compound	case	theory	remark	shortest bond from adsorbate W to surface N [Å]	shortest bond from adsorbate N to surface Si [Å]	largest change in tungsten-nitrogen bond length on adsorption [Å]	largest change in carbon-nitrogen bond length on adsorption [Å]	largest change in d(C–C) from the free to the adsorbed molecule [Å]
W(NtBu)2(NMe2)2 adsorbed on bare β-Si3N4(0001)	molecular adsorption, coverage 0.67 nm⁻²	r2SCAN+rVV10	partly dissociated, with a bond stretched by over 18%; the surface is metastable, as it has a lower form	2.34	1.73	0.440	0.065	0.036